Simulation summary

crystal & symmetry & functional & result & experimental value \\
\hline
Nb2Si & No. 140 & r2SCAN & D_calc 7.27 g/cm3; cohesive energy 6.47 eV per atom; density of states at the Fermi level 0.596 per eV per atom & - \\
B6CrLiNb & No. 194 & r2SCAN & D_calc 4.82 g/cm3; formation energy with respect to competing phases 10 meV atom⁻¹; cohesive energy 5.90 eV per atom; density of states at the Fermi level 0.09 per eV per atom & - \\
Ti3B & P21/m & r2SCAN & D_calc 4.58 g/cm3; formation energy with respect to competing phases 18 meV atom⁻¹; cohesive energy 5.49 eV per atom; density of states at the Fermi level 0.55 per eV per atom & - \\
LiBaLaIrO6 & F-43m & r2SCAN & D_calc 7.63 g/cm3; cohesive energy 5.44 eV per atom & - \\
AlCa2F13Li9N & No. 139 & r2SCAN & D_calc 2.95 g/cm3; formation energy with respect to competing phases 58 meV atom⁻¹; cohesive energy 4.71 eV per atom & - \\
GaIn2Mg & No. 25 & r2SCAN & D_calc 5.71 g/cm3; formation energy with respect to competing phases 6 meV atom⁻¹; cohesive energy 2.44 eV per atom; density of states at the Fermi level 0.26 per eV per atom & - \\
TaWCo4B2 & P21/m & r2SCAN & D_calc 12.27 g/cm3; formation energy with respect to competing phases 66 meV atom⁻¹; cohesive energy 6.20 eV per atom; density of states at the Fermi level 0.47 per eV per atom & - \\
Al2O6SrZr & No. 2 & r2SCAN & D_calc 4.07 g/cm3; cohesive energy 6.59 eV per atom & - \\
As4GeSn2 & No. 2 & r²SCAN+rVV10 & D_calc 5.43 g/cm3; formation energy with respect to competing phases 32 meV atom⁻¹; cohesive energy 3.37 eV per atom & - \\
Hf2N4Ti & No. 55 & r2SCAN & D_calc 9.90 g/cm3; formation energy with respect to competing phases 61 meV atom⁻¹; cohesive energy 6.98 eV per atom & - \\
BaCo2O4 & I41/a & r2SCAN & D_calc 5.68 g/cm3; formation energy with respect to competing phases 107 meV atom⁻¹; cohesive energy 4.99 eV per atom & - \\
S2ScZr & No. 166 & r²SCAN+rVV10 & D_calc 4.73 g/cm3; formation energy with respect to competing phases 151 meV atom⁻¹; cohesive energy 5.97 eV per atom; density of states at the Fermi level 0.53 per eV per atom & - \\
AlZr2Se6 & P-1 & r²SCAN+rVV10 & D_calc 5.01 g/cm3; formation energy with respect to competing phases 34 meV atom⁻¹; cohesive energy 4.85 eV per atom; density of states at the Fermi level 0.09 per eV per atom & - \\
Fe3H9O15S2 & No. 1 & r²SCAN+U & D_calc 3.01 g/cm3; formation energy with respect to competing phases 2 meV atom⁻¹ & Fe3H9O15S2 (hydronium jarosite, R-3m): density 3.01 g/cm³ \\
Cu3NbO4 & No. 15 & r2SCAN & D_calc 5.53 g/cm3; formation energy with respect to competing phases 45 meV atom⁻¹; cohesive energy 5.19 eV per atom & - \\
AgBi2RbSn & No. 156 & r2SCAN & D_calc 6.82 g/cm3; formation energy with respect to competing phases 28 meV atom⁻¹; cohesive energy 2.48 eV per atom; density of states at the Fermi level 0.14 per eV per atom & - \\